TiNbTc₂ (Fm3̄m, No. 225) by phonons alone in r2SCAN, at 300 K => 300 K mean free path of conduction electrons 8.9 nm, electron-phonon resistivity ρe-ph at room temperature 10.10 uOhm cm
Ti₄GaC₂ (Cmcm, No. 63) by phonons alone in PBEsol, at 300 K => 300 K mean free path of conduction electrons 5.1 nm
Ti₃O (P3̄1c, No. 163) by phonons alone in PBEsol, at 300 K => 300 K mean free path of conduction electrons 2.8 nm
Ca₂Al₃Ge (R3̄m, No. 166) by phonons alone in r2SCAN, at 300 K => 300 K mean free path of conduction electrons 8.6 nm, electron-phonon resistivity ρe-ph at room temperature 19.18 uOhm cm
Sc3Ru3BP2 (P-62m) by phonons alone in PBEsol, at 300 K => 300 K mean free path of conduction electrons 8.4 nm
Y₂InSe (Cmcm, No. 63) by phonons alone in PBEsol, at 300 K => 300 K mean free path of conduction electrons 5.9 nm
Sr₃Ga₈ (Immm, No. 71) by phonons alone in r2SCAN, at 300 K => 300 K mean free path of conduction electrons 8.02 nm, resistivity due to phonon scattering at room temperature, calculated with the r2SCAN functional and any correction for spin-orbit interaction 33.11 uOhm cm
Nb3Ni (Pm-3n) by phonons alone in r2SCAN, at 300 K => 300 K mean free path of conduction electrons 1.9 nm, electron-phonon resistivity ρe-ph at room temperature 98.24 uOhm cm
Hf₃ZrN (Cm, No. 8) by phonons alone in PBEsol, at 300 K => 300 K mean free path of conduction electrons 5.3 nm
Y₅AlS₄ (I4/m, No. 87) by phonons alone in r2SCAN, at 300 K => 300 K mean free path of conduction electrons 8.6 nm, electron-phonon resistivity ρe-ph at room temperature 27.54 uOhm cm
Mg2Cu3Si (P63/mmc) by phonons alone in PBEsol, at 300 K => 300 K mean free path of conduction electrons 22.0 nm
NaCl-type LaSe by phonons alone in PBEsol, at 300 K => 300 K mean free path of conduction electrons 7.2 nm
Ge₂Se₃ (P3̄m1, No. 164) by phonons alone in PBEsol, at 300 K => 300 K mean free path of conduction electrons 4.4 nm
CaPb₆Sn₂ (Immm, No. 71) by phonons alone in PBEsol, at 300 K => 300 K mean free path of conduction electrons 2.3 nm
NiRhBe₂ (Fm3̄m, No. 225) by phonons alone in PBEsol, at 300 K => 300 K mean free path of conduction electrons 25.7 nm
Hf2HgN (P63/mmc) by phonons alone in r2SCAN, at 300 K => 300 K mean free path of conduction electrons 9.0 nm
Ti₄MoN₄ (I4/m, No. 87) by phonons alone in PBEsol, at 300 K => 300 K mean free path of conduction electrons 6.3 nm
YTh₃ (C2/m, No. 12) by the Boltzmann equation for a metal (on r2SCAN's electron-phonon coupling, with PBEsol's spin-orbit correction) => 300 K mean free path of conduction electrons 2.8 nm, electron-phonon resistivity ρe-ph at room temperature 46.84 uOhm cm, 300 K resistivity of 8-nm-wide square nanowires from r2SCAN, corrected for spin-orbit interaction where applicable 51.9 uOhm cm, r2SCAN Drude scattering time τ of electrons at room temperature, including any SOC correction 5.5 fs, r2SCAN electrical resistivity anisotropy ratio (max/min, including any SOC correction) 1.33, electrical resistivity due to phonon scattering at room temperature in the direction of highest conductivity (r²SCAN plus any spin-orbit coupling correction) 40.90 uOhm cm
LiEr6S8 (Fm-3m) by phonons alone in PBEsol, at 300 K => 300 K mean free path of conduction electrons 11.6 nm
La₅Ni₂Al₃ (Cmcm, No. 63) by phonons alone in PBEsol, at 300 K => 300 K mean free path of conduction electrons 1.6 nm
SmPd₂Ga₂ (I4/mmm, No. 139) by phonons alone in r2SCAN, at 300 K => 300 K mean free path of conduction electrons 4.62 nm, resistivity due to phonon scattering at room temperature, calculated with the r2SCAN functional and any correction for spin-orbit interaction 24.70 uOhm cm
Pd₅BiSe₂ (I4/mmm, No. 139) by phonons alone in PBEsol, at 300 K => 300 K mean free path of conduction electrons 3.7 nm
inverse perovskite Sc₃InN by phonons alone in PBEsol, at 300 K => 300 K mean free path of conduction electrons 10.8 nm
V₃B₂ (P4/mbm, No. 127) by phonons alone in PBEsol, at 300 K => 300 K mean free path of conduction electrons 15.8 nm
Y₂MgAg₃ (P3̄m1, No. 164) by phonons alone in PBEsol, at 300 K => 300 K mean free path of conduction electrons 2.74 nm
BiPtSe (P2₁3, No. 198) by phonons alone in PBEsol, at 300 K => 300 K mean free path of conduction electrons 5.8 nm
Pd₅AlI₂ (I4/mmm, No. 139) by phonons alone in PBEsol, at 300 K => 300 K mean free path of conduction electrons 7.1 nm
ZrNb3C4 (R-3m) by phonons alone in PBEsol, at 300 K => 300 K mean free path of conduction electrons 4.2 nm
Sc₃MgRh₄ (R3̄m, No. 166) by phonons alone in r2SCAN, at 300 K => 300 K mean free path of conduction electrons 30.4 nm, electron-phonon resistivity ρe-ph at room temperature 5.22 uOhm cm
CaZnAl3 (I4mm) by phonons alone in r2SCAN, at 300 K => 300 K mean free path of conduction electrons 21.4 nm, electron-phonon resistivity ρe-ph at room temperature 10.60 uOhm cm
Sc₂SbO (Pmmn, No. 59) by the Boltzmann equation for a metal (on r2SCAN's electron-phonon coupling, with PBEsol's spin-orbit correction) => 300 K mean free path of conduction electrons 5.2 nm, electron-phonon resistivity ρe-ph at room temperature 38.97 uOhm cm, 300 K resistivity of 8-nm-wide square nanowires from r2SCAN, corrected for spin-orbit interaction where applicable 37.6 uOhm cm, r2SCAN Drude scattering time τ of electrons at room temperature, including any SOC correction 11.1 fs, r2SCAN electrical resistivity anisotropy ratio (max/min, including any SOC correction) 20.64, electrical resistivity due to phonon scattering at room temperature in the direction of highest conductivity (r²SCAN plus any spin-orbit coupling correction) 25.12 uOhm cm
Zr₆C₅ (C2/m, No. 12) by phonons alone in r2SCAN, at 300 K => 300 K mean free path of conduction electrons 11.2 nm, resistivity due to phonon scattering at room temperature, calculated with the r2SCAN functional and any correction for spin-orbit interaction 20.39 uOhm cm